Simulation summary

At the DFT-r2SCAN level, the (011) surface of orthorhombic Ac₂SnO in No. 63 shows a WF of 3.0 eV.
According to DFT-r2SCAN, the (112) surface of orthorhombic VNiB₃ in No. 51 (no spin) has a WF of 4.9 eV.
At the r²SCAN+rVV10 level, the (120) surface of orthorhombic Co₂GeSe in No. 31 shows a WF of 4.8 eV.
According to DFT-r2SCAN, the (109) surface of tetragonal Zr₆Pd₂Hg in No. 139 has a WF of 4.0 eV.
At the r²SCAN+rVV10 level, the (101) surface of orthorhombic ErZrNi in No. 62 (no spin) shows a WF of 3.2 eV.
At the DFT-r2SCAN level, the (0001) surface of hexagonal Ti₂TaAu₂N₂ in No. 194 shows a WF of 4.2 eV.
At the DFT-r2SCAN level, the (013) surface of Nd2Ni2In in Immm (no spin) shows a WF of 3.2 eV.
According to DFT-r2SCAN, the (112) surface of tetragonal HfCuAu in No. 129 has a WF of 3.9 eV.
According to DFT-r2SCAN, the (101̄0) surface of rhombohedral Ca₂Ag₁₇ in No. 166 has a WF of 3.8 eV.
According to DFT-r2SCAN, the (211) surface of tetragonal HfZn₂Al in No. 123 has a WF of 4.0 eV.
At the r²SCAN+rVV10 level, the (0001) surface of rhombohedral Bi₃Se₄ in No. 166 shows a WF of 4.7 eV.
At the DFT-r2SCAN level, the (102) surface of tetragonal AcNi₂As₂ in No. 139 (no spin) shows a WF of 3.9 eV.
At the r²SCAN+rVV10 level, the (110) surface of cubic Lu₅Se₆S₂ in No. 212 shows a WF of 5.4 eV.
According to DFT-r2SCAN, the (011̄1) surface of trigonal Zr₂O in No. 164 has a WF of 3.3 eV.
According to DFT-r2SCAN, the (311) surface of monoclinic Mn₂Fe₃ in No. 15 has a WF of 4.1 eV.
According to DFT-PBEsol, the (213̄0) surface of hexagonal BaPd in No. 194 has a WF of 2.3 eV.